Simulation summary

InNb₈C₄ (C2/m) by DFT-r2SCAN -> density 7.93 g/cm³, energy above competing phases 38 meV/atom, cohesive energy 7.02 eV/atom, states at Fermi level 0.45 per eV per atom
La2Dy3Pt4 (P21/c) by DFT-r2SCAN -> energy of formation -1.26 eV/atom
Hf2Mn3Ni (R-3m) by DFT-r2SCAN -> energy of formation -0.26 eV/atom
RhMnGe₄ (I4/mcm) by DFT-r2SCAN -> largest atomic moment 3.72 μB, magnetisation 0.00 T, size of the spin polarisation at Fermi level 0.00 %, lead of parallel spins over the best other order -147 meV per magnetic atom
LaBO₃ (Pnma) by DFT-r2SCAN -> electronic permittivity by r2SCAN 3.59
PtRb₃O₄ (I4/mmm) by DFT-r2SCAN -> largest atomic moment 0.81 μB, magnetisation 0.00 T, lead of parallel spins over the best other order -8 meV per magnetic atom
CdIn2GeN4 (I-42m) by DFT-r2SCAN -> lattice thermal conductivity in its best direction at 300 K by the Boltzmann equation in r2SCAN 37.29 W/(m K)
Fe2Ga3 (P-3m1) by DFT-r2SCAN (remark: the magnetic order is undecided) -> largest atomic moment 2.44 μB, magnetisation 0.00 T, size of the spin polarisation at Fermi level 0.00 %, lead of parallel spins over the best other order -2 meV per magnetic atom
NdCu3Fe4O12 (Im-3) by DFT-HSE06 (remark: 4f levels left out) -> computed band gap 0.00 eV
antiperovskite InLa₃O by DFT-PBEsol -> phonon-limited resistivity at 300 K along the best direction 21.63 μΩ cm, ratio of the highest to the lowest resistivity by direction 1.00, phonon-limited resistivity at 77 K by Ziman's formula 3.99 μΩ cm, rise of the phonon-limited resistivity with temperature at 300 K 0.357 % per K, Drude lifetime of the electrons at 300 K 14.5 fs, plasma energy in PBEsol 3.95 eV
AlOs₅Hf₄ (P4/mmm), (1 1 1)-oriented surface by DFT-r2SCAN -> surface energy 2.90 J/m2
RaScBO₃F₂ (P-62c), (0001)-oriented surface by DFT-r2SCAN -> surface energy 0.61 J/m2
Hf₃CeO₈ (P1) by DFT-r2SCAN -> net moment 0.00 μB/atom
CuPt₇ (Fm-3m) by r²SCAN with the coupling to phonons -> Sommerfeld coefficient γ in r2SCAN 34.19 mJ/(mol K²)
TlNa (Fd-3m) by Meep, on r²SCAN -> contrast of the mask's dense lines 95.3 %, mask's difference in best focus between two pitches 20.4 nm
InYTe₂ (R-3m) by DFT-r2SCAN -> net moment 0.00 μB/atom
Ca2PCl (R-3m) by r²SCAN+rVV10 -> lattice thermal conductivity along a at 300 K by the Boltzmann equation in r2SCAN 3.22 W/(m K), lattice thermal conductivity along b at 300 K by the Boltzmann equation in r2SCAN 3.22 W/(m K), lattice thermal conductivity along c at 300 K by the Boltzmann equation in r2SCAN 2.00 W/(m K), free path beyond which half of the heat is carried at 300 K by the Boltzmann equation in r2SCAN 7.7 nm, mean lattice thermal conductivity with one isotope of each element at 300 K by the Boltzmann equation in r2SCAN 2.87 W/(m K), share of the heat-carrying phonons' scattering that is by four-phonon collisions at 300 K by the Boltzmann equation in r2SCAN 26.2 %
Mg2In6Sn (P-1) by r²SCAN with the coupling to phonons -> Sommerfeld coefficient γ in r2SCAN 16.94 mJ/(mol K²)
ternary skutterudite Ge₃Ir₂Se₃ by r²SCAN+rVV10 -> lowest optical vibration at Γ 74 cm⁻¹, highest vibration at Γ, with the longitudinal shift 321 cm⁻¹, mean frequency of the polar vibrations 171 cm⁻¹
Al₄Sc₅ (P6₃/mcm) by DFT-r2SCAN -> mean ε2 of the transitions between bands from 800 to 2500 nm 43.5, mean absorption of a small sphere in water from 700 to 1350 nm 5.2 μm² per μm³, mean absorption of a small sphere in water from 400 to 700 nm 21.8 μm² per μm³
Pb₃BaO₄ (P-62c) by DFT-HSE06 -> net moment 0.00 μB/atom
InMg₂Ca₃ (P-3m1) by DFT-r2SCAN -> ratio of the second-greatest to the greatest of the three principal plasma energies 0.97, share of sunlight that a flat surface absorbs 35 %, transmittance of daylight through a film 200 nm thick 0.00 %, plasmonic quality −ε1/ε2 at 555 nm 0.64, reflectance at 555 nm 62 %, contrast of the reflectance between polarisations at 555 nm 3 points
InZnAgTe₃ (Cc), (0 1 0)-oriented surface by r²SCAN+rVV10 -> ionization energy 5.13 eV
ZrSrSe₃ (Pnma) by r²SCAN's bands fitted to HSE06's (with spin-orbit coupling) -> band gap of the bands used, in HSE06 with spin-orbit coupling 0.56 eV